First-principles data

Calculations on SbTaO<sub>4</sub> (space group Cmmm, orthorhombic) with GGA-PBEsol yield a unit-cell parameter a of 7.058 Å, a b lattice parameter of 7.200 Å, a c of 3.176 Å, a mass density of 7.547 g/cm³ and a mean nearest-neighbour distance of 2.028 Å. As measured, SbTaO4 (stibiotantalite, Pna21) has a density of 7.5 g/cm³.
Calculations on In<sub>4</sub>PbSi (indium lead silicide) (space group R3m, rhombohedral) with GGA-PBEsol (remark: doubtful) yield a unit-cell parameter a of 4.386 Å.
With GGA-PBE, we obtain for a two-dimensional crystal of Hf<sub>2</sub>Sn<sub>2</sub>TeS<sub>3</sub>Se<sub>4</sub> a unit-cell parameter a of 7.516 Å, a b lattice parameter of 13.64 Å, a mean nearest-neighbour distance of 2.590 Å and an out-of-plane distance between the outermost atoms of 3.370 Å.
With GGA-PBEsol, we obtain for 8H-SiC (space group P63mc) (started as P63mc) a unit-cell parameter a of 3.081 Å, a c of 20.15 Å, a mass density of 3.216 g/cm³, a mean nearest-neighbour distance of 1.887 Å and a shortest Si nearest-neighbor distance of 1.886 Å. Experimentally, it has a = 3.079, c = 20.147 Å (8H). Experimentally, SiC (4-layer polytype, P63mc) has a density of 3.2 g/cm³ (ceramic, sintered, mixed 4H/6H, powder with 1.69 wt% O).